Computed values

According to r2SCAN ΔSCF on r2SCAN+rVV10 geometries, a V atom (in C6H14O3V; bonded to 3 O, and to 2 O of the surface) of the adsorbed product of the step O-H* + VO(OiPr)3 → O-VO(OiPr)2* + iPrOH on hydroxylated monoclinic HfO2(-111) surface (2.3 terminal OH/nm², 2.3 bridging OH/nm²) (adsorbate coverage of 0.76 per nm²) (remark: its lab check passed, but had no case like this; its calibration, in a metal, may not carry over; the product may have lower forms; less sure, as electrons probably drifted into a level that the hole pulls down; less sure for a transition metal in a compound) has a V 2p3/2 binding energy (referenced to the vacuum level of the adsorbate-free surface, calibrated to one measured line) of 522.01 eV.
According to HSE06 ΔSCF on r2SCAN+rVV10 geometries, a V atom (in C6H14O3V; bonded to 3 O, and to N of the surface) of the adsorbed product of the step N-H* + VO(OiPr)3 → N-VO(OiPr)2* + iPrOH on Si3N4(0001) (β phase, NH2: 6.0 nm⁻², NH: 6.0 nm⁻²) (adsorbate coverage of 0.67 per nm²) (remark: its lab check passed, but had no case like this; its calibration, in a metal, may not carry over; the product may have lower forms; less sure, as electrons probably drifted into a level that the hole pulls down; less sure for a transition metal in a compound) has a V 2p3/2 binding energy (referenced to the vacuum level of the adsorbate-free surface, calibrated to one measured line) of 520.59 eV.